First-principles data

Ba₃Bi₄Cs₂ (Pnma) by r2SCAN+rVV10 => elastic shear modulus 12 GPa, elastic modulus (E) 31 GPa
Ti4MoC2N3 (P63/mmc) by r²SCAN => elastic shear modulus 195 GPa, elastic modulus (E) 482 GPa
CrMo₃ (P4/nmm) by r²SCAN => elastic shear modulus 118 GPa, elastic modulus (E) 297 GPa
Fe₄LaSi₄Sr (P4/mmm) by r²SCAN => elastic shear modulus 58 GPa, elastic modulus (E) 139 GPa
Ga₃InN₄ (Cm) by r²SCAN => elastic shear modulus 94 GPa, elastic modulus (E) 241 GPa
Ti7WCo16Si8 (Fm-3m) by r²SCAN => elastic shear modulus 116 GPa, elastic modulus (E) 296 GPa
C₂NRe₄W (P6̄m2) by r²SCAN => elastic shear modulus 252 GPa, elastic modulus (E) 630 GPa
CSnV₂ MAX phase by r²SCAN => elastic shear modulus 82 GPa, elastic modulus (E) 204 GPa
C₃N₂Ti₈ (C2/m) by r²SCAN => elastic shear modulus 117 GPa, elastic modulus (E) 288 GPa
B₂CrTaV (I4/m) by r²SCAN => elastic shear modulus 214.1 GPa, elastic modulus (E) 508 GPa
Al₂Fe₄O₉ (P3̄c1) by r²SCAN => elastic shear modulus 104 GPa, elastic modulus (E) 271 GPa
ε-OTi, NM calculation by r2SCAN+U => elastic shear modulus 139 GPa, elastic modulus (E) 346 GPa
FeLaN₂ (I4̄2d) by r²SCAN => elastic shear modulus 40 GPa, elastic modulus (E) 107 GPa
CoPd3Se4 (P42/m) by r²SCAN => elastic shear modulus 22 GPa, elastic modulus (E) 61 GPa
F₆Li₂Nb (P3̄1m) by r²SCAN => elastic shear modulus 32 GPa, elastic modulus (E) 82 GPa
orthorhombic PtSi (Pnma) by r²SCAN => elastic shear modulus 77 GPa, elastic modulus (E) 202 GPa
Cs₂Te (P6₃/mmc) by r2SCAN+rVV10 => elastic shear modulus 3 GPa, elastic modulus (E) 9 GPa
BaN₆Sr₂Ti₂V (P2₁/m) by GGA-PBEsol => elastic shear modulus 45 GPa, elastic modulus (E) 121 GPa
LiMnSe₂ (Pnnm) by r²SCAN => elastic shear modulus 29 GPa, elastic modulus (E) 72 GPa
BaO₆Os₂ (P3̄1m) by r²SCAN => elastic shear modulus 36 GPa, elastic modulus (E) 96 GPa
Cu₃Mg₂NaO₁₂Ru₂ (Pn3̄) by r2SCAN+U => elastic shear modulus 93 GPa, elastic modulus (E) 238 GPa
Fe₃ReY₂ (P6₃/mmc) by r²SCAN => elastic shear modulus 24 GPa, elastic modulus (E) 68 GPa
CaO₈Ti₄ (P1̄) by r2SCAN+U => elastic shear modulus 52 GPa, elastic modulus (E) 131 GPa
LiCa6Ni3O12 (C2) by r²SCAN => elastic shear modulus 45 GPa, elastic modulus (E) 121 GPa
fergusonite LaNbO₄ (C2/c) by r²SCAN => elastic shear modulus 39 GPa, elastic modulus (E) 104 GPa
HfMn4 (I4/m) by r²SCAN => elastic shear modulus 43 GPa, elastic modulus (E) 109 GPa
SiF4 (I-43m) by r2SCAN+D4 => elastic shear modulus 5 GPa, elastic modulus (E) 13 GPa
CoMgRh₂ (Fm3̄m) by r²SCAN => elastic shear modulus 75 GPa, elastic modulus (E) 196 GPa
CaNb₁₈O₄₅ (C2/m) by r²SCAN => elastic shear modulus 57 GPa, elastic modulus (E) 154 GPa
B₆Er₂Mn₃Mo₄ (R3̄m) by r²SCAN => elastic shear modulus 123 GPa, elastic modulus (E) 290 GPa
Ti3Ta2N4 (C2) by r²SCAN => elastic shear modulus 130.3 GPa, elastic modulus (E) 340 GPa
orthorhombic CuO₂Sr by r2SCAN+U => elastic shear modulus 48 GPa, elastic modulus (E) 125 GPa